Sc4FeRh3 (I4/mmm); PET-OMat-S (machine-learned potential); lowest Γ-point phonon frequency excluding acoustic modes (imaginary reported as negative) 132.5 cm^-1